Simulation summary

Calculations on the (001) surface of K₂CdSnS₄ (space group I4̄2m) (10.1 Å slab) with TASK yield an ionization energy of 5.81 eV. With r2SCAN+SOC, we obtain for the (101) surface of TaRh (space group P4/mmm) (18.2 Å slab) a density of states within about 0.2 eV of the Fermi level of 0.722 states/eV per atom. Calculations on bismuth at the germanium position in Ge₂SnTe₄ (space group P1̄) (site fraction 1/10) with SG4 yield a density of states within about 0.4 eV of the Fermi level of 0.397 states/eV per atom. With LDA, we obtain for indium at the germanium position in Y₂GeMoO₈ (space group I4̄) (site fraction 1/4) a net spin moment of the cell of 1 μB and a largest spin moment on one atom of 0.099 μB. With PBEsol, we obtain for Ba₂SiO₂S₂ (space group P2₁/m) a transverse speed of sound in a polycrystal of 2.272 km/s and an elastic Debye temperature of 271.9 K. With r2SCAN, we obtain for Cd2OTe (space group I-42d) an energy of formation of -0.79 eV/atom. With r2SCAN, we obtain for calcium at the rubidium position in RbSnBi (space group P6₃mc) (site fraction 1/8) a lattice constant a of 4.596 Å, a lattice constant c of 13.20 Å, a mean distance from the doped site to its 7 nearest neighbours of 3.562 Å and a change in volume per atom of -2.381 %. With PBEsol, we obtain for WPt₅ (space group Cmmm) a density of states within about 0.4 eV of the Fermi level of 0.886 states/eV per atom.